Task: estimate the r2SCAN+rVV10 on rescaled r2SCAN geometries result for Ar trapped at a vacancy of N in TaN (P-62m) (Ar next to 5 Ta and 4 N, including the vacancy's formation, Ar taken from Ar gas, removed N referred to the pure element) (remark: not checked against measurements).
Answer: heat of solution without zero-point correction 14.88 eV and energy of solution corrected for zero-point vibrations using r2SCAN frequencies 14.94 eV

Q: What does HSE06 on r2SCAN geometries give for an extra Mo atom in amorphous As2Se3 (charge +1, Fermi level at mid-gap, mean over cells' lowest sites) (remark: not checked against measurements; a learned potential made the glass; the guest binds to a flaw of the glass in some cells)?
A: The solution energy relative to a free Mo atom is -5.40 eV.

Task: estimate the RPBE on r2SCAN geometries result for Y on Nb's site in NbN (P-6m2) (remark: not checked against measurements).
Answer: defect formation energy of dissolved Y, chemical potentials fixed by bulk Y and bulk Nb 1.23 eV

Q: What does PBEsol on r2SCAN geometries give for an excess Cd atom in non-crystalline Si₃N₄ (charge +1, Fermi level at mid-gap, mean over cells' lowest sites) (remark: not checked against measurements; a learned potential made the glass; the guest binds to a flaw of the glass in some cells; charge or spin leaves the guest in some cells)?
A: The solution energy with respect to elemental bulk Cd is 1.82 eV and the solution energy relative to a free Cd atom is 0.62 eV.